r2SCAN run on trigonal Mg2ZnO3 [P-3m1, No. 164] finished: Debye average elastic wave velocity (vm) = 5.16 km s⁻¹, fastest elastic wave speed in any crystal direction = 8.61 km s⁻¹, min. single-crystal sound speed (all directions) = 3.90 km s⁻¹, polycrystalline acoustic impedance = 38.6 MRayl, κ_min (Cahill, 300 K) = 1.57 W/m·K